DFT results

AuInSn2 [P-3m1] was studied in PBE, where its cell volume per atom equals 27.9 Å3/atom.

Within PBE+D3(BJ), Bi4S3Te3 [Cm] (+0.8% biaxial strain in the (100) plane) is found to have a distance from bismuth to the furthest atom in its first coordination sphere of 3.247 Å and a strain perpendicular to the (100) plane of -0.918 %.